Simulation summary

HSE gives Ir on Al's site in GaAl3P4 (P-43m) (an ordered alloy) a r_min(Ir–P), charge state q = -2 of 2.30 Å and an Ir dopant offset from the lattice site at q = -2 of 0.15 Å.